Computed values

compound & space group & system & theory & remark & result \\
\hline
monoclinic Cu2 F2 H3 K1 O8 P2 & C2/m, monoclinic & neutral H vacancy (VH) (1-fold site), cell size N$_{atoms}$ = 36 & DFT-LDA & doubtful & M$_{tot}$ per cell 0.000 Bohr magnetons; largest local spin magnetic moment μ$_{spin}$ 0.000 Bohr magnetons \\
monoclinic Li2 S4 Th1 Tl2 & C2/m, monoclinic & substitutional Cl impurity at the S site (ClS) (next to 1 Li), substitution level 1/16 & MACE-MPA-0 (machine-learned potential) & - & ΔE$_{sub}$ -0.7 eV \\
trigonal C5 Nb1 Si3 W1 & P3m1, trigonal & neutral C-on-Si antisite (CSi) (site 2 of 3), cell size N$_{atoms}$ = 40 & HISS+SOC & - & mean density of states in a window of roughly ±0.4 eV centred on E$_F$ 0.218 states/eV per atom \\
monoclinic Al8 Ge1 Ir2 & C2/m, monoclinic & (010)-oriented surface, thickness t = 21.4 Å & rev-vdW-DF2 & - & work function φ 4.4 eV \\
monoclinic Ba3 Pb4 Zn2 & C2/m, monoclinic & - & BEEF-vdW & doubtful: it includes the strain energy of another functional's geometry & ΔH$_f$ -0.4 eV/atom \\
monoclinic Au7 Ca3 Pd2 & C2/m, monoclinic & (100)-oriented surface, thickness t = 13.5 Å & r2SCAN meta-GGA & - & mean density of states in a window of roughly ±0.2 eV centred on E$_F$ 0.365 states/eV per atom \\
NaAgTeI6 & R3 & - & TASK & - & calculated energy gap 2.2 eV \\
monoclinic Cs1 Ga1 Se2 & C2, monoclinic & neutral Cs vacancy (VCs), cell size N$_{atoms}$ = 32 & r2SCAN meta-GGA & - & average nearest-neighbor outward relaxation at the defect site 0.023 Å; maximum change in position of a host atom 0.681 Å \\
hexagonal Mg1 Sr5 & P$\bar{6}$2m, hexagonal & (10$\bar{1}$0)-oriented surface, thickness t = 6.1 Å & BLYP & - & work function φ 0.7 eV \\
orthorhombic Bi1 Sb1 Sc2 & Pbcm, orthorhombic & - & PET-OMat-S (machine-learned potential) & - & K$_0$ 62 GPa \\
tetragonal Br1 C2 Cs1 N2 Ni1 & I4/mmm, tetragonal & neutral Ni-on-Br antisite (NiBr), 28-site supercell, all Δμ = 0 relative to the elemental phases & HSE06 hybrid DFT & - & E$_f$ 4.4 eV \\
tetragonal Ni2 Rh3 & I4/mmm, tetragonal & - & HSE06 hybrid DFT & doubtful: the cells may be in different spin or electronic states, so their differences needn't come from the stated change & mean density of states in a window of roughly ±0.4 eV centred on E$_F$ 0.947 states/eV per atom \\